DFT results

optB88-vdW run on ZrIrZnIn (space group F-43m) finished: density of states within about 0.2 eV of the Fermi level = 0.275 states/eV per atom, mean Fermi velocity = 2.797 10⁵ m/s
DFT-HSE06 run on Ga1 La1 Ni2 (space group R-3m, #166) finished: lowest optical phonon at the zone centre (negative if imaginary) = 79.99 cm⁻¹
optPBE-vdW run on TiAlCu2 (space group P4/nmm) finished: density of states within about 0.2 eV of the Fermi level = 0.614 states/eV per atom
DFT-PBEsol run on Al4 In1 N2 P3 (space group R3m, #160) finished: bulk modulus = 103 GPa
GAM run on Ga1 Y3 Zn2 (space group P4/mmm, #123) finished: volume = 23.4 Å³ per atom
DFT-HSE06 run on Ag5 Au1 Hf6 (space group Cmm2, #35) finished: volume = 19.6 Å³ per atom
DFT-r2SCAN run on As1 Fr1 Na2 Se4 (space group I-42m, #121) finished: static dielectric constant = 7.2
DFT-HSE06 run on MnIr2Ga (space group Fm-3m) finished: lowest optical phonon at the zone centre (negative if imaginary) = 151.6 cm⁻¹